| compound | space group | system | functional | remark | result |
|---|---|---|---|---|---|
| Hf2ZrSn2S10 | Cm | sheet, 1-layer-thick film | r2SCAN+D3(BJ) | - | average distance from each atom to its closest neighbor 2.534 Å; geometric thickness (center to center of the outermost atoms) 3.124 Å; length of lattice vector a 3.647 Å; unit cell dimension b 31.87 Å |
| SbSe2 | R-3m | sheet, 4 layers thick | r2SCAN+rVV10 | doubtful: the result may have an error that comes from the set-up or the analysis | work function 5.5 eV |
| AuCuIn | - | (001) film, roughly 14 angstroms thick, using the ordered phase's crystallographic axes | PBEsol+D3(BJ) | - | work function 4.3 eV |
| CaVF5 | C2/c | O substitutional on F (O_F) (site 3 of 3), site fraction 1/20 | PBEsol+U | - | computed largest Eg near the Fermi energy 2.000 eV; computed energy gap between occupied and unoccupied states 2.000 eV |